Calculated properties

Mo3Ti5 (space group P4/mmm) by PET-OMAD-S (machine-learned potential) → enthalpy of formation -0.06 eV per atom
Fe5V4Nb (space group P4/mmm) by PBEsol → enthalpy of formation -0.18 eV per atom
Mg2ZnO3 (space group Cmc21) by HSE06 → enthalpy of formation -2.36 eV per atom
Ag5Au5Ba2 (space group Pmmm) by HSE06 → enthalpy of formation -0.35 eV per atom
Ti4Al5 (space group I4/mmm) by PBEsol → enthalpy of formation -0.37 eV per atom
AlAu2Ba6 (space group Fmmm) by PET-OMAD-S (machine-learned potential) → enthalpy of formation -0.30 eV per atom
dicobalt germanide (Co2Ge) (space group Pnma) by HSE06 (remark: doubtful: it includes the strain energy of another functional's geometry) → enthalpy of formation -0.01 eV per atom
K2HgGeSe4 (space group I-42m) by PET-OMat-S+D3(BJ) (machine-learned potential) → enthalpy of formation -0.72 eV per atom